Calculated properties

Calculations on tricarbonyl(1,3-cyclohexadiene)ruthenium adsorbed on Cu (111), bare (surface cell area 0.88 nm²) with r2SCAN+rVV10 (remark: a lower, reacted state exists) yield a ΔE_ads for the molecularly adsorbed state (negative = stable) of -1.17 eV.
With rev-vdW-DF2//r2SCAN+rVV10, we obtain for the reaction O-H* + SiH(NMe2)3 → O-Si(NMe2)3* + H2 (first ligand exchange) on OH-terminated amorphous SiO2 (4.1 OH nm⁻²) (cell area 1.45 nm²) (remark: not checked against measurements; includes a rearrangement after desorption; one patch of a glass that a learned potential made) a gaseous product desorption energy of -0.17 eV.